First-principles data

Within ωB97M-V/SMD//B3LYP-D4, the third transition state in the aqueous cleavage of the Si-O bond of Si(OSiH3)2Cl-OSiH3 (a cluster model of SiO2) by water (helped by H3PO4) (3 further explicit waters, etchant at 1 mol/L, associative path; at this point: 2 H transfers) is found to have a Si-O Wiberg bond order (bond to the leaving group) of 0.45, an IAO partial charge of the central Si of 1.76 e and a leaving-oxygen IAO charge of -0.92 e. Within PBEsol on HSE06 geometries, a Fe dopant on a Si site in 4H-CSi (4H polytype, charge -1, spin 5/2, on the hexagonal site of Si, about C3v symmetry, nucleus: Si with 4 C at 1.85 to 1.90 Å, 3.08 Å from the atom with the most spin, mean of 3 alike) (remark: the isotropic part lacks core polarization) is found to have an isotropic ²⁹Si hyperfine parameter A_iso of -3.87 MHz and a silicon-29 dipolar hyperfine coupling constant (A∥ − A_iso)/2 of -0.71 MHz. H2S over Mo(110) half covered by a (2×1) O adlayer in threefold hollows (coverage 0.89 per nm², intact) was studied in r²SCAN+rVV10 (remark: at best metastable, as a reacted form is lower in r2SCAN+rVV10), where its surface distortion energy equals 0.14 eV, its E(adsorbate in adsorbed geometry) − E(relaxed free adsorbate) equals 0.01 eV, its interaction energy of the deformed adsorbate and surface equals -0.95 eV, its adsorption energy contribution from nonlocal vdW correlation equals -0.24 eV, its adsorption-induced change in zero-point energy equals 0.08 eV and its harmonic wavenumber of the highest-frequency adsorbate mode equals 2626 cm⁻¹. Within r²SCAN+rVV10, a surface Hf atom (bonded to 6 O, and to O of the adsorbate; 3.2 Å below the adsorbate-free surface's top heavy atom) beside intact adsorbed EtCOOH on amorphous HfO2 surface at a coverage of 6.7 OH per nm² (coverage 0.84 per nm²) (remark: one small patch, and a learned potential made the glass) is found to have a d_min(Hf–O) of 2.01 Å, a longest Hf–O bond of 2.25 Å and a distance from surface Hf to the bonded O atom of the adsorbate of 2.34 Å. a single O adatom on clean GaN(10-10) was studied in transition-state theory on PBEsol with r²SCAN+rVV10's prefactor (remark: the same calculation in r2SCAN+rVV10 missed its lab check on barriers; the program warned about an electronic state), where its hopping rate per path in the easiest direction at 25 °C equals 9.1e-08 s⁻¹, its hopping rate per path in the easiest direction at 100 °C equals 0.0012 s⁻¹, its hopping rate per path in the easiest direction at 250 °C equals 56 s⁻¹ and its hopping rate per path in the easiest direction at 400 °C equals 23000 s⁻¹. The etch step (*O)2Si(OH)2 + HCOOH(g) → (*O)Si(OCHO)(OH)2 + *OH (HCOOH breaking the Si-O back bond; once the site has reacted with 1 H2O) on α-cristobalite SiO2(101) with 4.9 single silanols per nm² (1.63 nm² cell) was studied in HSE06-D3(BJ)//r²SCAN+rVV10 (remark: not checked against measurements), where its pre-reaction adsorption energy (negative = favorable) equals -0.85 eV, its product energy minus the sum of the isolated reactant energies equals 0.06 eV and its reaction energy at the most favourable site found (product relative to separated reactants) equals -0.26 eV. Within rev-vdW-DF2, CHC adlayer on the Ni-terminated δ-Ni2Si(100) surface (lattice parameters b < a < c) (1.05 nm² cell) (remark: not checked against measurements) is found to have a mean formation energy per adsorbate at 1.0 per nm², against CH4(g) and H2(g) of 3.24 eV, a mean formation energy per adsorbate at 1.9 per nm², against CH4(g) and H2(g) of 3.23 eV, a mean formation energy per adsorbate at 2.9 per nm², against CH4(g) and H2(g) of 3.24 eV, a mean formation energy per adsorbate at 3.8 per nm², against CH4(g) and H2(g) of 3.25 eV, a mean formation energy per adsorbate at 4.8 per nm², against CH4(g) and H2(g) of 3.37 eV and a mean formation energy per adsorbate at 5.7 per nm², against CH4(g) and H2(g) of 3.45 eV. Sb in place of one Ir atom 4.6 Å below the stepped Ir(211) surface was studied in r²SCAN+rVV10 on rescaled rev-vdW-DF2 geometries (remark: the same calculation in rev-vdW-DF2 missed its lab check on pure metals), where its substitution energy of Sb for Ir (Sb referenced to gas-phase SbH3 minus 3/2 H2, Ir to solid Ir) equals -0.06 eV.